Crystal; Space group; Case; Functional; Remark; Result
amorphous InGaZnO₄ generated with a cooling rate of 3 K/ps; -; Zn atom (bonded to 4 O at 1.89 to 2.01 Å), quenched sample no. 6, free of defects; r2SCAN with semicore states; "such values missed their lab check; a learned potential made the glass; the sign means little, as η is near 1"; C_Q (e²qQ/h) of ⁶⁷Zn 17.5 MHz
formation of MoN(PF₃)* and PF₃* from MoN(PF₃)₂* on the Mo/N-terminated (001) facet of β-phase Mo₂N; -; -; harmonic transition-state theory on rev-vdW-DF2; "this method missed its lab check on barriers; the barrier may be too low, as DFT didn't follow the whole path; an earlier saddle may be higher"; "lg(k_fwd/s⁻¹) at 200 °C 3.7; lg(k_fwd/s⁻¹) at 300 °C 5.3; lg(k_fwd/s⁻¹) at 400 °C 6.4"
bare Si(100) p(2×2) surface with tilted dimers; -; "C atom (in CH3; bonded to 3 H, and to Si of the surface) of reacted Pt(MeCp)Me3 (split into C8H13Pt (on Si) and CH3 (on Si)), adsorbate coverage of 0.85 per nm²"; r2SCAN ΔSCF on r2SCAN+rVV10 geometries; "not checked against measurements; other products may be lower"; core-level C 1s binding-energy shift (relative to C bonded to 3 H and Pt in gaseous Pt(MeCp)Me3) -0.18 eV
gas-phase dissociation As(SMe)3 → As(SMe)2 + SMe; -; -; r2SCAN-D4//ωB97X-D3(BJ); not checked against measurements; bond dissociation energy at 0 K 2.34 eV
unmodified cobalt (0001); -; ordered monolayer of the phosphonic acid C10H6F17O3P (R-PO(OH)2 → RPO3H* + ½ H2, R = 1H,1H,2H,2H-perfluorodecyl), molecules packed at 3.81 per nm², 2 to a cell; rev-vdW-DF2; not checked against measurements; work function of the surface without the monolayer 5.23 eV
a shorted capacitor of polar (Pca21) Hf0.5Zr0.5O2 (001) between Mo(110) electrodes; -; 8 cation planes thick, ordered alloy, bcc Mo strained to fit the film, single domain, polarization counted from cubic fluorite, with Si in place of all the outermost cations at its top interface, polarized toward the top interface; TASK on r2SCAN+rVV10 geometries; "not checked against measurements; an interface reacted"; through-thickness electric field in the film (positive along P, negative against it) -3.5 MV/cm
single Ir adatom at an Sn-substituted B-type step of Ir(111), with every second edge atom replaced by Sn; -; -; transition-state theory on r2SCAN+rVV10; "this method missed its lab check on barriers; the search for paths was incomplete; the adatom is metastable, as it's lower once it enters or rearranges the surface; a saddle lies slightly off the traced path; the added element's arrangement is assumed"; jump rate per path parallel to the step at its foot, 25 °C 0.00043 s⁻¹
reaction Ti(N(CH3)2)2Cl2* → Ti(N(CH3)2)2Cl* + Cl* on Si-terminated C54-TiSi2(111) precovered with 5.1 I per nm²; -; slab area 1.36 × 10⁻¹⁴ cm² per cell; harmonic transition-state theory on rev-vdW-DF2; "this method missed its lab check on clean surfaces' barriers; the barrier may be too high, as the path starts above the reactants' lowest state; the layer rearranges into a higher form than its reference, and a lower one may exist; any barrier to entering the layer is left out; may be too fast, as any rise to the separated fragments isn't counted"; log10 of the probability of reaction per impinging gas molecule at 300 °C, provided the layer does not block it -4.2
tetragonal SrTiO3; I4/mcm; Mn on Ti's site, charge 0, spin 3/2, about C1 symmetry, nucleus: O with 1 Mn at 1.88 Å, 1 Ti at 2.04 Å and 3 Sr at 2.65 to 2.78 Å, 1.88 Å from the atom with the most spin; DD-PBE0 on HSE06 geometries; "some of the distortion may be the host's own; its structure isn't quite that of the measured centre"; "Fermi contact hyperfine coupling a_iso of ¹⁷O -0.03 MHz; anisotropic part b of the ¹⁷O hyperfine interaction (A∥ = a_iso + 2b) 3.71 MHz; quadrupolar coupling constant χ of oxygen-17 -4.83 MHz; site spin magnetisation (Voronoi-cell integration) 0.032 electrons"
hydroxylated (101) face of α-cristobalite SiO₂ with 4.9 OH nm⁻² present as single silanols; -; band of the bend of OH bonded to Hf and Si (one mode per cell) at the reacting site before the step O-HfI3* + H2O → O-HfI2(OH)* + HI (earlier: HfI4 binds at O-H and loses I as HI), computational cell 1.6 nm² in area; rev-vdW-DF2; not checked against measurements; IR band intensity per simulation cell (electric field along the surface normal) 100 km/mol
amorphous In-Ga-Zn oxide (In:Ga:Zn = 10:1:1); -; mean spectrum of 8 random O atoms, defect-free, quenched sample 6, 1 eV broadening, energy scale calibrated to ZnO's measured peak; LAK with a full core hole on r2SCAN geometries; "such values missed their lab check; a learned potential made the glass"; "O K-edge absorption threshold (taken at a cross-section of 0.25 Mb) 531.45 eV; centroid energy of the O K-edge absorption spectrum between 528 and 548 eV 538.27 eV; location of the 1st of 2 maxima in the O K-edge absorption cross-section 533.5 eV; absorption peak position E_peak at the O K edge (peak 2 of 2) 537.7 eV"
extra Ti atom in organosilicate glass (SiCOH) whose bridges are one-quarter CH₂; -; averaged over the lowest-energy site in each cell; r2SCAN+rVV10 on r2SCAN geometries; "not checked against measurements; the glass is a bond-switching model; inside a band"; ε(2+/3+) − E_v -0.43 eV